DFT results

WZnPb₂O₆ (#225) / AM05 / elastic stiffness c11: 214.5 GPa / elastic stiffness c12: 123.7 GPa / elastic stiffness c44: -10.97 GPa
Sc₂SrS₄ (#97), lattice fixed to that of SrAl₂S₄ / PET-MAD-S 1.6 (machine-learned potential) / elastic stiffness c11: 73.57 GPa / elastic stiffness c12: 16.63 GPa / elastic stiffness c13: 36.08 GPa / elastic stiffness c33: 177.0 GPa / elastic stiffness c44: -33.42 GPa
SnZn₄SiO₈ (#156) / rigid-ion Morse (force field) / elastic stiffness c11: -1.02 GPa / elastic stiffness c12: 192.7 GPa / elastic stiffness c13: 60.68 GPa / elastic stiffness c33: 269.6 GPa / elastic stiffness c44: -15.79 GPa
Ag₆Si (#166) / SevenNet-l3i5 (machine-learned potential) / elastic stiffness c11: 67.32 GPa / elastic stiffness c12: 124.5 GPa / elastic stiffness c13: 76.71 GPa / elastic stiffness c33: 116.6 GPa / elastic stiffness c44: -24.73 GPa
PtCo₂La₆ (#162) / SevenNet-0 (machine-learned potential) (remark: doubtful: it relaxed to a cell whose proportions differ from the given one's by over 8%) / elastic stiffness c11: 36.13 GPa / elastic stiffness c12: 35.75 GPa / elastic stiffness c13: 27.18 GPa / elastic stiffness c33: 43.69 GPa / elastic stiffness c44: 5.57 GPa
Sn₂Y₃Mg (#123) / HSE06 (remark: doubtful: the cell is unstable against strain in DFT) / elastic stiffness c11: 28.65 GPa / elastic stiffness c12: 87.52 GPa / elastic stiffness c13: 48.71 GPa / elastic stiffness c33: 82.40 GPa / elastic stiffness c44: -22.51 GPa
Ni₃Pt₂ (#139), lattice fixed to that of Pt₂Ag₃ / EAM (force field) / elastic stiffness c11: -39.04 GPa / elastic stiffness c12: -123.8 GPa / elastic stiffness c13: -181.6 GPa / elastic stiffness c33: -272.7 GPa / elastic stiffness c44: 8.80 GPa
MgPbHg2Te4 (I-42m) / PBEsol / elastic stiffness c11: 41.78 GPa / elastic stiffness c12: 33.40 GPa / elastic stiffness c13: 31.58 GPa / elastic stiffness c33: 42.96 GPa / elastic stiffness c44: -1.48 GPa
Pb₂Al₆Mn (#189) / HISS (remark: doubtful) / elastic stiffness c11: 47.09 GPa / elastic stiffness c12: 71.60 GPa / elastic stiffness c13: 18.85 GPa / elastic stiffness c33: 98.10 GPa / elastic stiffness c44: 19.41 GPa
Bi₄CoFe₄ (#87) / MACE-MPA-0 (machine-learned potential) / elastic stiffness c11: 57.21 GPa / elastic stiffness c12: 54.67 GPa / elastic stiffness c13: 32.11 GPa / elastic stiffness c33: 85.90 GPa / elastic stiffness c44: 9.03 GPa
Ni₅Cu₃Ru (#119) / PET-OMat-S (machine-learned potential) / elastic stiffness c11: 95.50 GPa / elastic stiffness c12: 219.0 GPa / elastic stiffness c13: 114.2 GPa / elastic stiffness c33: 148.1 GPa / elastic stiffness c44: 42.28 GPa
Ga₆Mg₂N (#225) / r2SCAN / elastic stiffness c11: 32.69 GPa / elastic stiffness c12: 52.39 GPa / elastic stiffness c44: -6.44 GPa
ZnPb₂Se₂Te (#119) / SevenNet-0 (machine-learned potential) / elastic stiffness c11: 37.91 GPa / elastic stiffness c12: 22.28 GPa / elastic stiffness c13: 32.44 GPa / elastic stiffness c33: 55.28 GPa / elastic stiffness c44: -3.14 GPa
NiFe (Pm-3m) / r2SCAN (remark: doubtful: the cell is unstable against strain in DFT) / elastic stiffness c11: 119.1 GPa / elastic stiffness c12: 212.9 GPa / elastic stiffness c44: 36.79 GPa
La3O (P6322) / SevenNet-l3i5 (machine-learned potential) / elastic stiffness c11: 33.65 GPa / elastic stiffness c12: 54.70 GPa / elastic stiffness c13: 28.83 GPa / elastic stiffness c33: 47.66 GPa / elastic stiffness c44: 14.71 GPa
Pd₂HfLi (#225), lattice fixed to that of MgHfPd₂ / SevenNet-0 (machine-learned potential) / elastic stiffness c11: 79.47 GPa / elastic stiffness c12: 84.78 GPa / elastic stiffness c44: 13.17 GPa
HfCdN₂ (#156), lattice fixed to that of ZnHfN₂ / r2SCAN / elastic stiffness c11: 461.1 GPa / elastic stiffness c12: 204.0 GPa / elastic stiffness c13: 231.4 GPa / elastic stiffness c33: 490.7 GPa / elastic stiffness c44: -97.42 GPa
SnInCu (#160) / SevenNet-0 (machine-learned potential) / elastic stiffness c11: 43.05 GPa / elastic stiffness c12: 45.31 GPa / elastic stiffness c13: 43.22 GPa / elastic stiffness c33: 71.37 GPa / elastic stiffness c44: 0.15 GPa
IrCuCs₂Cl₆ (#225) / SevenNet-l3i5 (machine-learned potential) / elastic stiffness c11: 29.39 GPa / elastic stiffness c12: 40.61 GPa / elastic stiffness c44: 17.98 GPa
MnCu4ZnGaSn (P4/mmm) / MACE-MPA-0 (machine-learned potential) / elastic stiffness c11: 155.6 GPa / elastic stiffness c12: 46.30 GPa / elastic stiffness c13: 93.23 GPa / elastic stiffness c33: 119.0 GPa / elastic stiffness c44: 45.71 GPa
CaP₂GeO₆ (#148), lattice fixed to that of CaB₂GeO₆ / r2SCAN (remark: doubtful: the cells may be in different spin or electronic states, so their differences needn't come from the stated change) / elastic stiffness c11: 395.7 GPa / elastic stiffness c12: 192.0 GPa / elastic stiffness c13: 108.3 GPa / elastic stiffness c33: 211.2 GPa / elastic stiffness c44: -8.93 GPa
Zr3S (P6322) / SevenNet-0 (machine-learned potential) (remark: doubtful: it relaxed to a cell whose proportions differ from the given one's by over 8%) / elastic stiffness c11: 34.35 GPa / elastic stiffness c12: 169.8 GPa / elastic stiffness c13: 94.60 GPa / elastic stiffness c33: 176.7 GPa / elastic stiffness c44: 30.67 GPa
Pt₂MnSb (#225) / PET-OMat-S (machine-learned potential) (remark: doubtful: the cell is unstable against strain in DFT) / elastic stiffness c11: 103.9 GPa / elastic stiffness c12: 135.4 GPa / elastic stiffness c44: 31.89 GPa
MoTaV₄Zr₂Ge₄ (#107) / PET-OMAD-S (machine-learned potential) / elastic stiffness c11: 351.4 GPa / elastic stiffness c12: 43.77 GPa / elastic stiffness c13: 101.3 GPa / elastic stiffness c33: 326.7 GPa / elastic stiffness c44: 82.50 GPa
Cu₂Pt₄Se₃S₃ (#156) / MACE-MPA-0 (machine-learned potential) / elastic stiffness c11: 140.6 GPa / elastic stiffness c12: 69.70 GPa / elastic stiffness c13: 57.70 GPa / elastic stiffness c33: 78.43 GPa / elastic stiffness c44: -39.52 GPa
Cs2MgSnP2 (P-4m2) / PET-OMat-S (machine-learned potential) / elastic stiffness c11: 16.26 GPa / elastic stiffness c12: 16.24 GPa / elastic stiffness c13: -0.86 GPa / elastic stiffness c33: -2.55 GPa / elastic stiffness c44: 0.10 GPa
TaPt (Pm-3m) / LDA (remark: doubtful: the cell is unstable against strain in DFT) / elastic stiffness c11: 143.3 GPa / elastic stiffness c12: 342.5 GPa / elastic stiffness c44: 47.08 GPa
Zn₃TiZr₂ (#123) / SevenNet-l3i5 (machine-learned potential) (remark: doubtful: it relaxed to a cell whose proportions differ from the given one's by over 8%) / elastic stiffness c11: 95.75 GPa / elastic stiffness c12: 108.5 GPa / elastic stiffness c13: 105.6 GPa / elastic stiffness c33: 122.0 GPa / elastic stiffness c44: 60.49 GPa
Lu2AsBi (P4/nmm) / PBEsol (remark: doubtful: the cell is unstable against strain in DFT) / elastic stiffness c11: -63.91 GPa / elastic stiffness c12: 161.2 GPa / elastic stiffness c13: 29.82 GPa / elastic stiffness c33: 78.05 GPa / elastic stiffness c44: -0.29 GPa
GaNiPdHf (#216), lattice fixed to that of TiPdNiGa / MACE-MPA-0 (machine-learned potential) / elastic stiffness c11: 231.0 GPa / elastic stiffness c12: 237.2 GPa / elastic stiffness c44: 60.04 GPa
WTiRb₂N₄ (#82) / PBEsol0+SOC (remark: doubtful: the cell is unstable against strain in DFT) / elastic stiffness c11: 124.9 GPa / elastic stiffness c12: 20.24 GPa / elastic stiffness c13: 43.95 GPa / elastic stiffness c33: 88.38 GPa / elastic stiffness c44: -3.81 GPa
Zn₃Cd₂S₃Se₂ (#166) / MACE-MPA-0 (machine-learned potential) / elastic stiffness c11: 69.37 GPa / elastic stiffness c12: 93.69 GPa / elastic stiffness c13: 49.56 GPa / elastic stiffness c33: 122.5 GPa / elastic stiffness c44: 29.50 GPa